## trigonal AlNaS<sub>2</sub> [P-3m1]
PET-OMat-S (machine-learned potential) results
bulk modulus B<sub>0</sub>: 58 GPa

## orthorhombic CdMg<sub>2</sub>Se<sub>2</sub>Te [Cmc2<sub>1</sub>]
r2SCAN+D3(BJ) results
calculated bandgap energy: 2.4 eV